First-principles data

With transition-state theory on HSE06-D3(BJ)//r2SCAN+rVV10, we obtain for the reaction CH3* + H* → CH4(g) (recombinative desorption) at two neighbouring rebonded atoms at a step's foot (Si-CH3 and Si-H) on otherwise hydrogen-covered silicon (001)-(2×1) surface with SB steps in the rebonded configuration (4.73 nm² simulation cell) (remark: r2SCAN+rVV10 missed its lab check on barriers; a state with two lone dangling bonds may have a lower, spin-polarized form) a log10 of the rate constant of crossing the barrier in s⁻¹ (400 °C) of -9.1, a log10 of the rate constant of crossing the barrier in s⁻¹ (600 °C) of -4.0, a log10 of the rate constant of crossing the barrier in s⁻¹ (800 °C) of -0.7 and a log10 of the rate constant of crossing the barrier in s⁻¹ (1000 °C) of 1.5.